We ran HSE on strontium iridium silicide (SrIr2Si2) in I4/mmm (+1.5% uniaxial deformation along [100]) and found that its calculated band gap E_g is 0.0 eV.

As measured, unstrained BaMoO4 (scheelite, I41/a) has an optical gap of 4.47 eV (powder, ball-milled 30 min at 850 rpm, crystallite size 27 nm, UV-Vis absorption). We ran HSE on scheelite-type barium molybdate in I41/a ((001) biaxial strain, ε = -1.5%) and found that its calculated lowest direct band-gap energy E_dir is 5.751 eV, its strain energy E_s is 2.845 meV per atom and its mean in-plane stress σ_∥ (positive = tensile) is -1.664 GPa.

When barium strontium iridium oxide (Ba2SrIrO6) in Fm-3m is calculated with GGA-PBEsol (remark: doubtful: a missing or small moment may come from starting with too little spin, or none), the DOS within ~0.2 eV of E_F is 0.903 states/eV per atom and the max. atomic spin moment m_s is 0.000 μ_B.

When the Hg-Zr-Mo compound HgZr2Mo in P4/mmm is calculated with revTPSS, the ΔE_f is -0.2 eV atom⁻¹.

We ran HSE on ScGa2InN4 in Pmm2 and found that its atomic volume is 13 Å^3/atom.

When S3 Se1 V1 Zr1 in Pm is calculated with BEEF-vdW (remark: doubtful: it includes the strain energy of another functional's geometry), the ΔE_f is -1.1 eV atom⁻¹.

When Ga2BAs2Sb in P3m1 is calculated with LDA, the atomic volume is 21 Å^3/atom.

We ran SevenNet-l3i5 (machine-learned potential) on potassium gold barium antimonide (KAuBa2Sb2) in P-6m2 (remark: without LO-TO splitting) and found that its maximum zone-center phonon frequency (no LO-TO splitting) is 109 cm-1.

We ran r²SCAN on F2 O3 Pb2 Ti1 in P4/nmm and found that its calculated lowest direct band-gap energy E_dir is 3.597 eV.

We ran r²SCAN on the Ag-Cu compound AgCu7 in P-6m2 (at p = 3 GPa) and found that its atomic volume is 13 Å^3/atom.

When the Ni-In compound Ni2In in Cmcm (-1.5% uniaxial deformation along [100]) is calculated with r²SCAN, the reflectance (589 nm) is 55.31 %, the index of refraction at 589 nm is 1.854, the imaginary refractive index (589 nm) is 2.906, the index of refraction at 193 nm is 1.405 and the imaginary refractive index (193 nm) is 2.280.

We ran PET-OMat-S (machine-learned potential) on tantalum germanide (Ta7Ge) in I4/mmm and found that its Hill-averaged shear modulus G_H is 47.51 GPa, its Hill-averaged Young's modulus is 130.8 GPa, its C11 is 258.0 GPa, its C12 is 122.6 GPa, its C13 is 152.9 GPa and its C33 is 212.8 GPa.

We ran r²SCAN on silver aluminum silicide (Ag9Al5Si) in R3 and found that its atomic volume is 18 Å^3/atom.

We ran LDA on plutonium monoselenide in Pm-3m and found that its net magnetic moment μ is 2.8 Bohr magnetons per atom.

When Be1 Ge1 I6 K1 Na1 in R3 is calculated with rSCAN, the calculated band gap E_g is 3.3 eV.

When Al3 As5 Ga4 P2 in Imm2 is calculated with HSEsol, the calculated band gap E_g is 2.0 eV.